Calculated properties

DFT (r2SCAN) predicts that (111) cleavage through a layer of substitutional Sc on Cu sites in copper (Fm3̄m) (scandium sheet concentration 4.52/nm², equivalent to 1 in every 4 primitive planar cells, neutral supercell, split at an interlayer distance of 2.06 Å) (remark: this method missed its lab check) has a change in relaxed ideal work of fracture per Sc atom (energy at the new surface minus that in the bulk, negative if embrittling) of -0.91 eV and a relaxed (W_sep − W_sep,pure)/W_sep,pure of -21.0 %.

r2SCAN on rescaled PBEsol geometries gives (0001) cleavage through a layer of substitutional Sc on Co sites in cobalt metal (P6₃/mmc) (scandium sheet concentration 4.78/nm², equivalent to 1 in every 4 primitive planar cells, neutral supercell, split at an interlayer distance of 1.98 Å) (remark: the same calculation in PBEsol missed its lab check) a change in relaxed ideal work of fracture per Sc atom (energy at the new surface minus that in the bulk, negative if embrittling) of -1.35 eV and a relaxed (W_sep − W_sep,pure)/W_sep,pure of -23.4 %.

PBEsol on rescaled r2SCAN geometries gives cleavage through a sheet of Sc on Ru sites in the (0001) plane of Ru (P63/mmc) (3.95 Sc per nm² or 1 per 4 primitive cells of the plane, neutral cell, cut between atomic planes 2.13 Å apart) (remark: the same calculation in r2SCAN missed its lab check) a change in relaxed ideal work of fracture per Sc atom (energy at the new surface minus that in the bulk, negative if embrittling) of -1.31 eV and a relaxed (W_sep − W_sep,pure)/W_sep,pure of -13.7 %.